DFT results

Formula  Space group  System  Theory  Result
Hf6MnAs2  P-62m  -  HSE06  net magnetization 0.3 μB/atom
AuCu2Zn  I-4m2  (100) facet, film 9.4 angstroms in thickness  r2SCAN  workfunction 4.5 eV
MgAl2Se4  I-42m  -  PET-OMat-S+D3(BJ) (machine-learned potential)  elastic modulus C44 20.61 GPa; Poisson's ratio (Voigt–Reuss–Hill average) 0.308
Pt2Pd5  C2/m  neutral Pd vacancy (next to 6 Pd and 6 Pt), 28-atom cell  N12  average DOS within approximately ±0.4 eV of the Fermi level 1.661 states/eV per atom